r²SCAN run on monoclinic GeC5Si2 (Cm, no. 8), -1% uniaxial strain along [100] finished: strain energy = 1.838 meV/atom, longitudinal stress in uniaxial tension (+) or compression (−) = -6.180 GPa